Calculated properties

formation of cyclo[CCCHCHCH]* and H* from cyclo[CCHCHCHCH]* on the Ru(10-11) facet by rev-vdW-DF2 (remark: this method missed its lab check) → reaction barrier measured from the adsorbed reactant 0.59 eV
AlHF* → AlF* + H* on Mo(110) by RPBE//rev-vdW-DF2 → reaction barrier measured from the adsorbed reactant 0.04 eV